compound  symmetry  theory  result
ZnAuCuPd  F-43m  DFT (r2SCAN)  shortest Au–Zn distance 2.64 Å; shortest Cu–Au distance 2.64 Å; shortest Pd–Cu distance 2.64 Å
GdAsO  Imm2  DFT (r2SCAN)  shortest Gd–O distance 2.28 Å; shortest As–As distance 2.56 Å
V2Ni6Pt  C2/m  DFT (r2SCAN)  shortest V–Ni distance 2.43 Å; shortest Ni–Ni distance 2.47 Å; shortest Ni–Pt distance 2.54 Å
TcBaO4I  C2/m  r2SCAN+rVV10  shortest Tc–O distance 1.70 Å; shortest Ba–O distance 2.68 Å; shortest Ba–I distance 3.44 Å
H2SO4  C2/c  r2SCAN+rVV10  shortest H–O distance 1.00 Å; shortest S–O distance 1.43 Å
CrAl6Ca4O16  I-4  DFT (r2SCAN)  shortest Cr–O distance 1.64 Å; shortest Al–O distance 1.73 Å; shortest Ca–O distance 2.31 Å
PdRh4Sr2Sb3  P-4m2  DFT (r2SCAN)  shortest Rh–Sb distance 2.57 Å; shortest Rh–Pd distance 2.63 Å; shortest Sr–Rh distance 3.34 Å
C4H5N2O3P  P21/c  r2SCAN+rVV10  shortest H–O distance 1.02 Å; shortest C–H distance 1.08 Å; shortest C–N distance 1.33 Å; shortest P–O distance 1.49 Å
Ga3NbSc2  Cmmm  DFT (r2SCAN)  shortest Nb–Ga distance 2.85 Å; shortest Sc–Ga distance 2.88 Å
C16H26Cu2N4O12  P-1  r2SCAN+rVV10  shortest H–O distance 0.97 Å; shortest H–C distance 1.08 Å; shortest C–O distance 1.26 Å; shortest N–C distance 1.32 Å; shortest C–C distance 1.38 Å; shortest Cu–O distance 1.97 Å
Tl5Po2Cl  I4/mcm  r2SCAN+rVV10  shortest Tl–Cl distance 3.16 Å; shortest Tl–Po distance 3.25 Å
Eu3P2S8  R-3c  r2SCAN+rVV10  shortest P–S distance 2.05 Å; shortest Eu–S distance 2.89 Å